Calculated properties

ωB97M(2) with measured sublimation enthalpies and rev-vdW-DF2's formation energy of the solid predicts that the reaction Pt(CH2CHCH2)2(g) + SiH2I2(g) → PtSi(s) + 2 CH3CHCH2(g) + I2(g) (remark: the same calculation in ωB97M-V missed its lab check) has a reaction enthalpy at 298 K of -1.83 eV.
ωB97M-V with measured sublimation enthalpies and rev-vdW-DF2's formation energy of the solid gives the reaction WOCl4(g) + 7 SiHCl3(g) → WSi2(s) + 4 SiCl4(g) + SiCl3OH(g) + 6 HCl(g) (remark: this method missed its lab check) a reaction enthalpy at 298 K of -0.31 eV.
ωB97M-V with measured sublimation enthalpies gives the reaction MoCp(CO)2(NO)(g) + 3 H2O(g) → Mo(s) + HCN(g) + 6 CO(g) + 5 H2(g) (remark: this method missed its lab check) a reaction enthalpy at 298 K of 3.69 eV.
ωB97M-V with measured sublimation enthalpies gives the ruthenium film growth reaction Ru(CH2CHCHCH2)(CO)3(g) + 4 HCOOH(g) → Ru(s) + 11 CO(g) + 7 H2(g) (remark: this method missed its lab check) a reaction enthalpy at 298 K of 7.07 eV.
ωB97M-V with measured sublimation enthalpies gives the reaction Rh(CH2CHCHCH2)Cp(g) + 18 N2O(g) → Rh(s) + 9 CO2(g) + 11/2 H2(g) + 18 N2(g) (remark: this method missed its lab check) a reaction enthalpy at 298 K of -55.46 eV.
ωB97M(2) with measured sublimation enthalpies gives the reaction Ir(EtCp)(chd)(g) + 26 H2O(g) → Ir(s) + 13 CO2(g) + 69/2 H2(g) (chd: 1,3-cyclohexadiene) (remark: the same calculation in ωB97M-V missed its lab check) a reaction enthalpy at 298 K of 10.73 eV.
ωB97M(2) with measured sublimation enthalpies and rev-vdW-DF2's formation energy of the solid gives the reaction Ta((CH3)3CN)(N(CH3)2)3(g) + 6 Al(CH3CH(CH2)CH3)3(g) → Al3Ta(s) + 3 Al(CH3CH(CH2)CH3)2(N(CH3)2)(g) + (CH3)3CNH2(g) + 5 CH3CH(CH3)CH3(g) + 7 CH3C(CH2)CH3(g) (remark: the same calculation in ωB97M-V missed its lab check) a reaction enthalpy at 298 K of 0.15 eV.
ωB97M(2) with measured sublimation enthalpies and rev-vdW-DF2's formation energy of the solid predicts that the reaction Ta(N(CH3)2)5(g) + 2 SiH4(g) → TaSi2(s) + 5 HCN(g) + 9 H2(g) + 5 CH3(g) (remark: the same calculation in ωB97M-V missed its lab check) has a reaction enthalpy at 298 K of 15.39 eV.
ωB97M-V with measured sublimation enthalpies and rev-vdW-DF2's formation energy of the solid gives the reaction MoCl5(g) + 13/2 SiH2Cl2(g) → MoSi2(s) + 9/2 SiCl4(g) + 13/2 H2(g) (remark: this method missed its lab check) a reaction enthalpy at 298 K of -6.87 eV.
ωB97M-V with measured sublimation enthalpies and rev-vdW-DF2's formation energy of the solid gives the deposition reaction Ni(CO)4 + Si2H6 → NiSi2 + 4 CO + 3 H2 (solid NiSi2, all other species gaseous) (remark: this method missed its lab check) a reaction enthalpy at 298 K of -0.79 eV.
ωB97M-V with measured sublimation enthalpies predicts that the reaction CoCl2(g) + H2O(g) → Co(s) + 1/2 O2(g) + 2 HCl(g) (remark: this method missed its lab check) has a reaction enthalpy at 298 K of 1.52 eV.
ωB97M-V with measured sublimation enthalpies and rev-vdW-DF2's formation energy of the solid gives the reaction TiCl4(g) + 2 SiHCl3(g) + 4 H2(g) → TiSi2(s) + 10 HCl(g) (remark: this method missed its lab check) a reaction enthalpy at 298 K of 6.55 eV.